- initially bare MgO(100), with O replaced by 2 F at 11.4 per nm², recoil ejection of MgF from the surface, kick along the outward normal to the group MgF as a whole with ligands that it shared with its neighbours, which has 4 Mg-F and 1 F-Mg bonds to the surface and whose Mg lies 0.45 Å below the highest atom, 1.41 nm² cell at 0 K, one trajectory after a recoil of 13.8 eV: r2SCAN molecular dynamics force on the MgF group directed back towards the surface at 60.04 fs 2.26 eV/Å, force on the MgF group directed back towards the surface at 74.71 fs 1.85 eV/Å, force on the MgF group directed back towards the surface at 90.9 fs 1.03 eV/Å, force on the MgF group directed back towards the surface at 110.11 fs 0.42 eV/Å